Crystal & Symmetry & System & Theory & Remark & Result & measured \\
\hline
Al$_2$NAs & No. 160 & - & LDA & - & volume 15.5 Å3/atom & - \\
In2Si2O7 & C2/m & - & PET-OMAD-S (machine-learned potential) & - & lowest optical-branch frequency at the BZ center (negative for an imaginary mode) 105.3 1/cm & - \\
Ru$_3$Ge & No. 221 & - & r2SCAN & doubtful: it includes the strain energy of another functional's geometry & enthalpy of formation 0.26 eV per atom & - \\
Tb$_2$Ni$_5$Au$_2$Cu$_3$ & No. 47 & - & PBE & - & unit cell dimension a 4.117 Å; cell parameter along the b axis 5.078 Å; unit-cell parameter c 8.849 Å & - \\
BaSrHfZrO6 & R-3m & +2% uniaxial strain along [1-100], other dimensions held & PBEsol & doubtful & hole effective mass (harmonic mean over directions) 1.204 m_0 & - \\
InGaSb$_2$ & No. 156 & - & PBEsol & doubtful & isotropic shear modulus μ (Hill approximation) 23.83 GPa; modulus of elasticity (Hill average) 60.93 GPa; C11 78.95 GPa; C12 31.35 GPa; C13 23.73 GPa; C33 97.35 GPa & - \\
BaAlBO3F2 & P-62c & -1.5% biaxial strain in the (0001) plane & r2SCAN+D4 & doubtful: the differences between the cells may be largely numerical noise or rounding & m$_e$* 0.46 m_0 & - \\
CuSbCl$_4$ & No. 10 & - & PBE+D3(BJ) & doubtful & average ε$_∞$ 5.172 & - \\
MgPbO$_2$ & No. 129 & - & WC & - & theoretical bandgap energy 1.80 eV & - \\
GdZnPO & R-3m & - & PBE & - & largest atomic spin magnetic moment 6.880 μB & - \\
ZnB4Sn & Pmmm, no. 47 & - & LDA & - & near-Fermi-level density of states (DOS, window half-width ≈ 0.2 eV) 0.225 states/eV per atom & - \\
InGaP2 & R3m & +2% biaxial strain in the (0001) plane & PBE & - & strain perpendicular to the (0001) plane -0.904 % & - \\
Cr2O3 & R-3c & +2% biaxial strain in the (10-10) plane & WC & - & theoretical bandgap energy 1.47 eV & unstrained Cr2O3 (eskolaite, R-3c): band gap = 3.5 eV \\
TiPtNi$_2$Si$_4$ & No. 6 & - & PET-OMat-S (machine-learned potential) & doubtful: it relaxed to a cell whose proportions differ from the given one's by over 8% & bulk modulus B 148 GPa & - \\
La$_2$YAlO$_6$ & No. 148 & - & SevenNet-l3i5 (machine-learned potential) & - & isotropic shear modulus μ (Hill approximation) 52.41 GPa; modulus of elasticity (Hill average) 140.0 GPa; C11 248.3 GPa; C12 109.1 GPa; C13 84.10 GPa; C33 229.2 GPa & - \\
HgCTe$_2$ & No. 160 & - & LDA & doubtful: it includes the strain energy of another functional's geometry & enthalpy of formation 0.89 eV per atom & - \\